{"compound": "AgCuTeO", "space_group": "P4/nmm, tetragonal", "system": "(100)-oriented surface, 5.6 Å thick", "method": "r2SCAN meta-GGA", "remark": "doubtful", "density of states within about 0.2 eV of the Fermi energy [states/eV per atom]": 0.665}